[LAK on r²SCAN geometries] InGaZnO4 in a low-density amorphous state at 5.53 g/cm³, O atom (neighbours In at 2.06 Å (which has 5 O), In at 2.08 Å (5 O), In at 2.11 Å (5 O); 2.65 Å from the defect) at interstitial H (charge 0; as H on metal; nearest metals In at 2.1 Å, In at 2.7 Å, In at 2.8 Å, Zn at 3.0 Å and In at 3.4 Å) (remark: a learned potential made the glass; this form is never the stable one in HSE06): isotropic ¹⁷O hyperfine coupling = -4.5 MHz, principal ¹⁷O hyperfine value (smallest in size) = 0.1 MHz, principal ¹⁷O hyperfine value (middle in size) = 0.4 MHz, principal ¹⁷O hyperfine value (largest in size) = -13.9 MHz